Calculated properties

According to hybrid DFT (HSE06), the Mo_Si defect in 4H-SiC in P63mc (4H polytype, charge 0, spin 1, on the quasi-cubic site of Si, about C3v symmetry, nucleus: Si with 4 C at 1.87 to 1.90 Å, 3.04 Å from the atom with the most spin, mean of 3 alike) (remark: the isotropic part lacks core polarization) has a ²⁹Si HFC Axx (principal value of smallest magnitude) of -26.2 MHz, a ²⁹Si A-tensor principal component of second-largest magnitude of -26.7 MHz and a largest-magnitude principal value of the ²⁹Si hyperfine tensor of -31.0 MHz.